Computed values

[r²SCAN] Y2Mo4O15 in P21/c: calculated least direct gap = 3.82 eV
[r²SCAN] ReOs3B4 in P-6m2: density = 16.02 g/cm³, energy above competing phases = 19 meV/atom, cohesive energy = 7.31 eV/atom, states at Fermi level = 0.26 per eV per atom
[r2SCAN+rVV10] PaOs3B in P-6m2, (10-12) surface: surface energy = 2.49 J/m²
[derived from Eliashberg theory (on r2SCAN's linear response, with PBEsol's spin-orbit correction)] HfTi3N4 in Pm-3m, spin-orbit: if heavy: depairing current density without defects = 217 MA/cm²
[r2SCAN, from the optical spectrum] ZnHf2S4 in P-4m2: plasma energy of the free electrons = 2.12 eV
[r²SCAN] HoScNi in Pnma: energy of formation = -0.33 eV per atom
[HSE06] Rh2TeO6 in P42/mnm: calculated least direct gap = 1.70 eV, calculated band gap with spin-orbit coupling = 1.50 eV
[r²SCAN] ThCN in C2/m: volume = 17.0 Å³ per atom
[r2SCAN+rVV10] CoMoTe4 in P63/mmc, #194: shear modulus = 26 GPa, Young's modulus = 65 GPa
[r2SCAN+U] TiV3O8 in P1, #1: calculated least direct gap = 0.87 eV
[optB86b-vdW] ZnRe2O8 in P-3m1, #164: net moment = 0.00 μB per atom
[Boltzmann equation in PET-MAD, on a structure that the potential relaxed and DFT didn't] MgRh2TiO6 in R3, temperature: 300: mean lattice thermal conductivity at 300 K by the Boltzmann equation in a learned potential = 17.71 W/(m K), lattice thermal conductivity in its best direction at 300 K by the Boltzmann equation in a learned potential = 18.56 W/(m K), lattice thermal conductivity in its worst direction at 300 K by the Boltzmann equation in a learned potential = 17.29 W/(m K), ratio of the best direction's lattice thermal conductivity to the worst's at 300 K by the Boltzmann equation in a learned potential = 1.07, mean lattice thermal conductivity with one isotope of each element at 300 K by the Boltzmann equation in a learned potential = 17.80 W/(m K), mean width of the phonons, as a share of their frequency, at 300 K by the Boltzmann equation in a learned potential = 1.04 %